First-principles data

Within DFT (LDA), substoichiometric polar Pca2_1 Hf0.75Zr0.25O2 with uncompensated oxygen vacancies occupying 1.56% of the O sublattice (stress-free, one quasi-random Hf24Zr8O63 cell, single domain, axis 1 the long one and 3 along the polarization as counted from fluorite) (remark: not checked against measurements) is found to have a stiffness matrix element C11 of 418 GPa, a stiffness matrix element C22 of 404 GPa, a stiffness matrix element C33 of 376 GPa, a stiffness matrix element C23 of 135 GPa, a stiffness matrix element C13 of 132 GPa and a stiffness matrix element C12 of 171 GPa.
Within DFT (LDA), Ga-doped wurtzite Al0.75Sc0.25N with Ga on 8.33% of cation sites (stress-free, one quasi-random Al32Sc12Ga4N48 cell, single domain) (remark: not checked against measurements) is found to have a stiffness matrix element C11 of 324 GPa, a stiffness matrix element C12 of 154 GPa, a stiffness matrix element C13 of 135 GPa, a stiffness matrix element C33 of 240 GPa and a stiffness matrix element C44 of 99 GPa.
Within r2SCAN+rVV10, polar orthorhombic (Pca21) HfO2 with Ti on 12.5% of the cation sites ((111) film at -2% biaxial strain, one quasi-random Hf28Ti4O64 cell, single domain, axis 1 the long one and 3 along the polarization as counted from fluorite) (remark: not checked against measurements) is found to have a stiffness matrix element C11 of 444 GPa, a stiffness matrix element C22 of 427 GPa, a stiffness matrix element C33 of 404 GPa, a stiffness matrix element C23 of 141 GPa, a stiffness matrix element C13 of 132 GPa and a stiffness matrix element C12 of 179 GPa.
wurtzite AlN co-doped with Mg (25% of cation sites) and W (8.33% of cation sites) (stress-free, one quasi-random Al32Mg12W4N48 cell, single domain) was studied in DFT-PBEsol (remark: not checked against measurements; the gap is narrow, which makes responses unsure), where its stiffness matrix element C11 equals 279 GPa, its stiffness matrix element C12 equals 118 GPa, its stiffness matrix element C13 equals 102 GPa, its stiffness matrix element C33 equals 224 GPa and its stiffness matrix element C44 equals 84 GPa.
Within DFT (LDA), cation-deficient wurtzite Al0.75Sc0.25N with 2.08% of cation sites vacant to compensate Si on 6.25% of cation sites ((0001) film at +3% biaxial strain, one quasi-random Al32Sc12Si3N48 cell, single domain) (remark: not checked against measurements) is found to have a stiffness matrix element C11 of 290 GPa, a stiffness matrix element C12 of 128 GPa, a stiffness matrix element C13 of 123 GPa, a stiffness matrix element C33 of 122 GPa and a stiffness matrix element C44 of 118 GPa.